Computed values

Ga₆As₃P₂Sb (space group #8), ε = +3% along [001], all other strain components zero by DFT-r2SCAN -> energy at which optical absorption first reaches 10 per micrometre 1.496 eV, optical reflectivity at a wavelength of 589 nm 40.61 %, RI at 589 nm 3.988, Im(ñ) at 589 nm 1.407, RI at 193 nm 1.166, Im(ñ) at 193 nm 2.501
NaGaW₂O₈ (space group #164) by DFT-r2SCAN -> energy at which optical absorption first reaches 10 per micrometre 5.247 eV, optical reflectivity at a wavelength of 589 nm 10.57 %, RI at 589 nm 1.963, Im(ñ) at 589 nm 0.000, RI at 193 nm 2.025, Im(ñ) at 193 nm 0.953
AgAlGeS₄ (space group #1) by DFT-PBEsol (remark: doubtful: it relaxed to a cell whose proportions differ from the given one's by over 8%) -> energy at which optical absorption first reaches 10 per micrometre 2.343 eV, optical reflectivity at a wavelength of 589 nm 24.91 %, RI at 589 nm 2.955, Im(ñ) at 589 nm 0.317, RI at 193 nm 2.290, Im(ñ) at 193 nm 1.790
Mg₄ZnHgAs₄ (space group #156), under uniaxial strain of -4.5% in the [0001] direction by WC -> energy at which optical absorption first reaches 10 per micrometre 1.320 eV, optical reflectivity at a wavelength of 589 nm 44.05 %, RI at 589 nm 4.495, Im(ñ) at 589 nm 1.393, RI at 193 nm 0.885, Im(ñ) at 193 nm 2.412
Al₃InP₄S₁₂Se₄ (space group #1) by DFT-PBEsol -> energy at which optical absorption first reaches 10 per micrometre 2.881 eV, optical reflectivity at a wavelength of 589 nm 24.05 %, RI at 589 nm 2.925, Im(ñ) at 589 nm 0.003, RI at 193 nm 1.957, Im(ñ) at 193 nm 1.813
InGaB₂As₄ (space group #8), pressure: 5 GPa by DFT-PBEsol -> energy at which optical absorption first reaches 10 per micrometre 2.031 eV, optical reflectivity at a wavelength of 589 nm 39.84 %, RI at 589 nm 4.358, Im(ñ) at 589 nm 0.516, RI at 193 nm 1.378, Im(ñ) at 193 nm 2.882
ZnO (space group P3m1) by AK13 -> energy at which optical absorption first reaches 10 per micrometre 3.584 eV, optical reflectivity at a wavelength of 589 nm 12.15 %, RI at 589 nm 2.040, Im(ñ) at 589 nm 0.216, RI at 193 nm 1.896, Im(ñ) at 193 nm 0.329; vs expt.: ZnO (wurtzite, P63mc): refractive index = 2.029 (one of two listed values)
Rb₂TlCl₅ (space group #107) by r2SCAN+D3(BJ) -> energy at which optical absorption first reaches 10 per micrometre 3.338 eV, optical reflectivity at a wavelength of 589 nm 8.018 %, RI at 589 nm 1.790, Im(ñ) at 589 nm 0.000, RI at 193 nm 1.688, Im(ñ) at 193 nm 0.053
Na₃Ag₃As₂ (space group #166), cell parameters taken from Na₃Ag₃Sb₂ by evGW@r2SCAN -> energy at which optical absorption first reaches 10 per micrometre 1.697 eV, optical reflectivity at a wavelength of 589 nm 41.26 %, RI at 589 nm 3.999, Im(ñ) at 589 nm 1.497, RI at 193 nm 1.001, Im(ñ) at 193 nm 1.544
H₄GeNBr₃ (space group #146), cell parameters taken from H₄GeNCl₃ by rev-vdW-DF2 (remark: doubtful: it relaxed to a cell whose proportions differ from the given one's by over 8%) -> energy at which optical absorption first reaches 10 per micrometre 1.718 eV, optical reflectivity at a wavelength of 589 nm 29.14 %, RI at 589 nm 3.035, Im(ñ) at 589 nm 0.923, RI at 193 nm 1.890, Im(ñ) at 193 nm 0.762
chalcopyrite CuBSe2 (space group I-42d), +1% biaxial strain in the (100) plane by DFT (LDA) -> energy at which optical absorption first reaches 10 per micrometre 2.462 eV, optical reflectivity at a wavelength of 589 nm 34.77 %, RI at 589 nm 3.873, Im(ñ) at 589 nm 0.051, RI at 193 nm 2.621, Im(ñ) at 193 nm 2.037
MgTe (space group #136), under uniaxial strain of -1% in the [100] direction by DFT-HSE06 -> energy at which optical absorption first reaches 10 per micrometre 4.195 eV, optical reflectivity at a wavelength of 589 nm 15.67 %, RI at 589 nm 2.311, Im(ñ) at 589 nm 0.000, RI at 193 nm 2.166, Im(ñ) at 193 nm 2.129